a learned potential, on slabs that it relaxed and DFT didn't predicts that orthorhombic AuMgZn (Cmcm) has a mean surface energy γ of the equilibrium morphology (slabs relaxed by ML force field, not by DFT) of 1.16 J m⁻², a relative area of the predominant {hkl} family on the equilibrium crystal shape (ECS), from MLIP-optimized slabs without DFT reoptimization of 30 %, a flatness of the equilibrium crystal shape from slabs relaxed with a machine-learning potential rather than DFT of 1.177, a Wulff shape elongation (MLIP-relaxed slabs, no DFT relaxation) of 1.06 and an equilibrium morphology sphericity (slabs optimised by ML potential, not by DFT) of 0.96.
r2SCAN gives orthorhombic HfN3Y2 (Immm) an atomic volume of 13.4 Å3/atom.